Computed values

compound; space group; case; method; remark; oxygen-17 hyperfine interaction tensor eigenvalue closest to zero [MHz]; principal component of A(¹⁷O) with the second-largest magnitude [MHz]; principal component of A(¹⁷O) with the largest absolute value [MHz]; core contribution to the ¹⁷O Fermi contact term [MHz]
baddeleyite-type HfO2; -; vacancy on the Hf sublattice (V_Hf), charge +1, spin 1/2, about C1 symmetry, nucleus: O with 3 Hf at 2.08 to 2.19 Å and 1 O at 2.19 Å, 2.19 Å from the atom with the most spin; HSE06; "a lower, rearranged state exists; the state is in doubt"; -7.44; -8.25; -154; 41.7
alpha-quartz SiO2; P3221; interstitial O next to interstitial O, charge +1, spin 1/2, about C2 symmetry, nucleus: O with 2 Si at 1.62 to 1.63 Å, 2.57 Å from the atom with the most spin, mean of 2 alike; HSE06; -; -4.50; -4.58; -11.8; 1.57